Simulation summary

Compound & Functional & Remark & Result \\
\hline
interface between a-Y0.9Ti0.1O1.55 and GaN & r2SCAN with hybrid band edges & a learned potential made the glass; this method failed a lab check: barrier for electrons & electron barrier 1.594 eV \\
Si(110)–V3Pt interface & r²SCAN & - & interface energy 0.37 J/m² \\